Calculated properties

formula	symmetry	system	functional	remark	result
Sr2OTe	Cmcm	(110) surface plane, 4.1-Å-thick slab	MS-B86bl	-	calculated minimum direct band gap 2.238 eV
Li4SSe	P4/mmm	S-site Cl (ClS), substitution level 1/4	DFT-r2SCAN	doubtful	average bond length at the dopant site (8 nearest neighbors) 2.669 angstrom
Tc2PdPtO8	P-1	-	AM05	doubtful: it includes the strain energy of another functional's geometry	E_f -1.02 eV atom⁻¹
MgZrRh	Pnma	(100) surface plane, 11.1-Å-thick slab	DFT-r2SCAN	-	E_vac − EF 3.70 eV
Sr2CaCu2	P4/mbm	Ca-site La (LaCa), substitution level 1/6	N12	-	energy of substitution 0.25 eV
Hf5Te4	I4/m	Hf-site Ca (CaHf) (13-fold site), substitution level 1/15	DFT-r2SCAN	-	N(E) within ~0.4 eV of EF 0.590 states/eV per atom
W2VSnS8	Imm2	neutral S vacancy (site 4 of 4), 24-atom cell, from the pure elements	DFT-r2SCAN	doubtful: it includes the strain energy of another functional's geometry	E_form -0.60 eV
ScAuCuGa	F-43m	Cu-site Ag (AgCu), substitution level 1/8	DFT-r2SCAN	-	a-axis length 6.391 angstrom; average bond length at the dopant site (8 nearest neighbors) 2.829 angstrom; change in average atomic volume 1.127 %
NbPtPd4	Cmmm	-	DFT-r2SCAN	-	a-axis length 3.939 angstrom; lattice parameter b 11.72 angstrom; unit-cell parameter c 3.974 angstrom; mass density 12.92 g/cc; mean distance to the closest neighbouring atom 2.739 angstrom; average distance from Pd to its 12 nearest neighbors 2.797 angstrom
CoRh2SeS3	R-3m	-	DFT-PBEsol	-	bulk modulus K 150 GPa
Cs2CaI4	I4/mmm	(100) surface plane, 15.1-Å-thick slab	DFT-HSE06	-	calculated minimum direct band gap 4.635 eV
MgHfNiCu	F-43m	-	DFT-HSE06	doubtful: it includes the strain energy of another functional's geometry	E_f -0.20 eV atom⁻¹
Hf3Ta2NbC6	P3m1	Hf-site Sc (ScHf) (site 2 of 3), substitution level 1/9	DFT-r2SCAN	-	N(E) within ~0.4 eV of EF 0.237 states/eV per atom
TaRuCoZn	F-43m	-	PBEsol+DMFT	-	largest persistent d-electron local moment in the paramagnet 0.059 μ_B; largest equal-time local magnetic moment of any d shell 1.419 μ_B; quasiparticle mass enhancement 1.243
Sc4Ru2PdGa	R-3m	(11-20) surface plane, 9.1-Å-thick slab	DFT-HSE06	-	calculated VBM–CBM gap 0.00 eV
Mo3MnAl2C2	Cm	-	DFT-r2SCAN	-	N(E) within ~0.4 eV of EF 0.481 states/eV per atom; spin polarisation of the electronic states near the Fermi level -11.15 %; largest single-site spin moment (m_max) 2.422 μ_B
Sr2Ca2SbBiO	I4mm	(100) surface plane, 9.5-Å-thick slab	SevenNet-l3i5+D3(BJ) (machine-learned potential)	-	surface energy γ 0.84 J/m²
SnGeSi4	I-4m2	neutral antisite Ge on the Si sublattice (GeSi) (next to 2 Ge and 2 Si), supercell size: 30 atoms, reference: pure elements	DFT-PBEsol	-	E_form -0.02 eV
Ba2HgAsBi	Cmc21	(100) surface plane, 9.5-Å-thick slab	DFT-PBEsol	-	calculated VBM–CBM gap 0.20 eV
Hf4Ir3Cu	I4/mmm	Hf-site Zr (ZrHf), 25% Zr-doped	r2SCAN-L	-	N(E) within ~0.4 eV of EF 0.609 states/eV per atom
Ta4C2SeS3	Pm	-	HSE06+D3(BJ)	-	E_f -1.10 eV atom⁻¹
Ti2NbB4	Immm	Nb-site Zr (ZrNb), substitution level 1/5	DFT-r2SCAN	-	energy of substitution -0.02 eV
CuHg2InSe4	Cm	(010) surface plane, 6.3-Å-thick slab	MACE-MPA-0 (machine-learned potential)	-	surface energy γ 0.20 J/m²
V3Cu	Pm-3n	neutral V vacancy, 32-atom cell	DFT-r2SCAN	doubtful	N(E) within ~0.4 eV of EF 1.039 states/eV per atom; spin polarisation of the electronic states near the Fermi level 1.40 %; net μ_spin per cell 2.699 μ_B; largest single-site spin moment (m_max) 1.713 μ_B